DFT results

At the rev-vdW-DF2 level, the band of the C-H stretch of CH3 bonded to N (the higher in wavenumber of 2 such; one mode per cell) at the reacting site after the step SiMe3(NMe2) → SiMe3* + NMe2* on Ru(0001), with a quarter layer of O in hcp hollows (2×2) (1.0 nm² cell) (remark: such values missed their lab check in r2SCAN+rVV10; the product may have lower forms) shows a harmonic wavenumber of 2904 cm-1. At the r2SCAN+rVV10 level, a gain peak (mostly the umbrella of CH3 bonded to Si; the higher in wavenumber of 2 such) in the infrared difference spectrum (after less before, reacting groups only, field normal to the surface, 20 cm-1 line width) of the step O-H* + SiMe3(NMe2) → O-SiMe3* + HNMe2 on bixbyite Y2O3(111) hydroxylated to 3.1 bridging OH groups per nm² (1.9 nm² cell) (remark: such values missed their lab check in r2SCAN+rVV10; the product may have lower forms) shows a harmonic wavenumber of 1274 cm-1. At the HSE06 at r2SCAN's lattice level, interstitial O next to interstitial O in beta-Ga2O3 (space group C2/m) (charge 0, at a 3-fold site of O, C1 but nearly Cs symmetry, local vibrational mode: the 2nd highest of 2, mainly a stretch of O-O) (remark: its lab check passed, but had no case like this) shows a harmonic wavenumber (80-site cell, one k-point) of 1073 cm-1. At the r2SCAN+rVV10 level, the band of the symmetric Si-Cl stretch of Cl bonded to Si (one mode per cell) at the reacting site after the step SiHCl3(g) → SiHCl2* + Cl* (at two bonded surface atoms (bare Ge and bare Ge)) on H-terminated Si(110) (apart from the reaction site) (1.3 nm² cell) (remark: the product may have lower forms) shows a harmonic wavenumber of 520 cm-1 and a harmonic wavenumber with D in place of H of 511 cm-1. According to r2SCAN+rVV10, the band of the O-H stretch of hydrogen-bonded OH bonded to Si (the higher in wavenumber of 2 such; one mode per cell) at the reacting site before the step O-H* + SiMe3(NEt2) → O-SiMe2(NEt2)* + CH4 on a-SiO2 surface at a coverage of 4.1 OH/nm² (1.5 nm² cell) (remark: such values missed their lab check in r2SCAN+rVV10; one small patch, and a learned potential made the glass) has a harmonic wavenumber of 3604 cm-1 and a harmonic wavenumber with D in place of H of 2624 cm-1. At the r2SCAN+rVV10 level, the band of the bend of OH bonded to two Al (the higher in wavenumber of 2 such; one mode per cell) at the reacting site after the step O-H* + Ru(EtCp)2 → O-Ru(EtCp)* + EtCpH on hydroxylated α-Al2O3(0001), with 15.3 bridging OH per nm² (1.4 nm² cell) (remark: such values missed their lab check in r2SCAN+rVV10; the product may have lower forms; less sure, as it couples to atoms that were held) shows a harmonic wavenumber of 799 cm-1. According to HSE06 at r2SCAN's lattice, the B_Al-Si_Al complex in aluminum nitride (charge +1, C1 symmetry, local vibrational mode: the 3rd highest of 4, mostly of atoms other than the defect's B and Si, in a phonon gap) (remark: its lab check passed, but had no case like this) has a harmonic wavenumber of 600 cm-1. At the HSE06 at r2SCAN's lattice level, C on O's site next to C on O's site in HfO2 (space group Pca21) (charge -1, at a 4-fold site of O, C1 symmetry, local vibrational mode: the 2nd highest of 2, an asymmetric Hf-C-Hf stretch) (remark: its lab check passed, but had no case like this; may lie within the host's longitudinal optical band) shows a harmonic wavenumber of 832 cm-1.